{"formula": "monoclinic KCuVCl6", "sg": "C2, No. 5", "xc": "r²SCAN+U+rVV10 shifted to the HSE06 gap", "refractive index at long wavelengths": 1.81, "electronic permittivity": 3.28, "refractive index at 589 nm": 1.89, "birefringence at long wavelengths": 0.156, "birefringence at 589 nm": 0.208, "onset of direct absorption at 1 per μm [eV]": 2.59}
{"formula": "triclinic Na2CrSnBr6", "sg": "P1, No. 1", "xc": "r²SCAN+U+rVV10", "sizes of spin moments (with spin-orbit coupling, Cr) [μB]": 3.59}
{"formula": "LiGaSe2", "sg": "Pna21", "xc": "r²SCAN", "hole mass (along a) [m_e]": 0.46, "hole mass (along b) [m_e]": 1.6, "hole mass (along c) [m_e]": 2.1}
{"formula": "monoclinic MgCoSi2O6", "sg": "C2/c, No. 15", "xc": "r²SCAN+U", "volume [Å³ per atom]": 10.9}